Calculated properties

[r²SCAN] Pb3ZrTi2O9 in Pmm2, F_{O} center (site 2 of 6), sublattice concentration 1/18 (remark: doubtful): net magnetic moment of the simulation cell (spin only) = 0.250 μ_B, maximum local spin moment = 0.209 μ_B
[PBE] (001)-oriented pseudobrookite Fe2TiO5 surface, film 5.1 angstroms in thickness (remark: not the ground state): mean distance to the closest neighbouring atom = 1.838 Å, film thickness t from the outermost nuclear positions = 2.890 Å, minimum atomic pair distance r_min = 1.782 Å